Calculated properties

BaSi₃ (barium silicide) in P6₃/mmc, wavelength: 633, thickness: 10 / PBE, from the optical spectrum / intraband plasma energy ħω_p: 5.90 eV
HfSI in P4₂/mmc / r²SCAN+rVV10, from the optical spectrum / intraband plasma energy ħω_p: 3.16 eV